DFT results

At the GGA-PBE level, the Fe-Co-Ga compound Fe2CoGa (#123) shows a K0 of 178 GPa.
According to Stillinger-Weber (force field), Zn3SeTe2 (#156) has a V/N of 26 A^3/atom.
At the GGA-PBEsol level, B82 Ni2In shows an average DOS within approximately ±0.2 eV of the Fermi level of 0.684 states/eV per atom.
At the GGA-PBEsol level, In2Ga2NAs3 (#6) (+1% biaxial strain in the (100) plane) shows an a of 6.498 Å, a unit-cell parameter b of 3.908 Å, a cell length c of 6.969 Å, a crystal density of 5.705 g/cm3, a mean nearest-neighbour distance of 2.303 Å and a minimum first-shell coordination distance d_min of In of 2.181 Å.